First-principles data

crystal, space group, system, functional, result, lab value
tetragonal MgC2 (110) surface, P4_2/mnm, 8.3 Å thin film, HSE06, theoretical bandgap 3.99 eV, -
tetragonal La2ScAg (110) surface, P4mm, 15.1 Å thin film, WC, mean density of states in a window of roughly ±0.2 eV centred on EF 1.342 states/eV per atom, -
monoclinic LiSrBO3, P2_1/c, "Ga_B defect, 1 in every 4 substituted", HSE06, theoretical largest energy gap near the Fermi level 5.215 eV; theoretical HOMO-LUMO gap 5.215 eV, "LiSrBO3 (P21/c): optical gap = 5.81 eV (powder, Gd-doped phosphor study, sol-gel, diffuse reflectance)"
rhombohedral Cu4Al3, R-3, -, PET-OMat-S (machine-learned potential), ΔEf -0.20 eV/atom, -